DFT (PBEsol) predicts that a Cu-on-Mn substitution in MnPtNi2N (#123) (1 in every 8 substituted) (remark: doubtful: it relaxed to a cell whose proportions differ from the given one's by over 8%) has a substitution energy of 1.09 eV.
HSE06 hybrid DFT gives a Lu-on-Sr substitution (site 1 of 2) in Sr6S5Se (#12) (1 in every 24 substituted) (remark: doubtful) a substitution energy of 1.09 eV.
DFT (PBEsol) predicts that a Br-on-Te substitution (site 2 of 2) in La4AsTe3 (#65) (1 in every 12 substituted) has a substitution energy of 0.16 eV.
DFT (PBEsol) gives a Sb-on-As substitution in chalcopyrite cadmium germanium diarsenide (1 in every 16 substituted) a substitution energy of 0.37 eV.
DFT (PBEsol) gives a Ga-on-Zn substitution (site 1 of 2) in Mg2Hg3Zn2Te7 (#1) (1 in every 4 substituted) a substitution energy of 0.76 eV.
r2SCAN meta-GGA predicts that In substituting for Al in Ti2MoAlC2 (P63mc) (1 in 8) has a substitution energy of 0.44 eV.
r2SCAN+D3(BJ) predicts that a N-on-S substitution in Nb3S (#5) (1 in every 8 substituted) has a substitution energy of 1.67 eV.
DFT (PBEsol) predicts that Zr substituting for Ta in TaWMoP3 (R3) (1 in 4) has a substitution energy of -0.56 eV.